Formula, Space group, Functional, Curie temperature [K], Mean field temperature [K], Curie Weiss temperature [K], Magnon bandwidth [meV]
tetragonal iron disilicide (FeSi2), P4/mmm, r2SCAN, 19, 21, 21, 133